Calculated properties

## Na2PdTe2 (C2/m)
r2SCAN+rVV10 results
heat of formation: -0.78 eV/atom

## AgTcO4 (I41/amd)
r2SCAN results
net magnetic moment μ: 0.00 μB/atom

## LiYbAlF6 (P-31c)
PBE0 results
net magnetic moment μ: 0.00 μB/atom

## iron sesquisulfide (Cc)
r2SCAN results
heat of formation: -0.47 eV/atom

## V2O4F (Pmmn)
r2SCAN results
average volume per atom: 12.5 Å3/atom

## LuMgO(BO3) (C2/m)
PBE results
heat of formation: -2.90 eV/atom

## CsCl-type rubidium fluoride
HSE06 results
theoretical band-gap energy: 8.61 eV
lab value: RbF (NaCl structure, Fm-3m): band gap 10.3 eV

## CsHP2O6 (C2)
r2SCAN results
ε_elec from r2SCAN: 2.31

## BaCrRuH7 (P4_2/mmc)
r2SCAN results
net magnetic moment μ: 0.30 μB/atom

## MnPtO4 (I4_1md)
r2SCAN results
stabilization energy of the best altermagnetic state over the best non-altermagnetic state: 10.7 meV per magnetic atom
average altermagnetic (AM) splitting of opposite-spin bands: 0.088 eV
largest altermagnetic band splitting: 0.54 eV

## ordered CdSe0.5S0.5 (I-42d)
HSE06 results
heat of formation: -0.76 eV/atom

## TlSn2IrS6 (R-3)
r2SCAN+rVV10 results
average volume per atom: 25.8 Å3/atom